We ran DFT (r2SCAN) on Ge3Mn4Sc4Si [Pm] (remark: not the ground state) and found that its mean distance from Si to its 9 nearest neighbours is 2.699 Å and its mean distance from Ge to its 9 nearest neighbours is 2.729 Å.
When GeHf4Si3Ti2 [Cm] is calculated with DFT (r2SCAN), the mean distance from Si to its 9 nearest neighbours is 2.743 Å and the mean distance from Ge to its 9 nearest neighbours is 2.676 Å.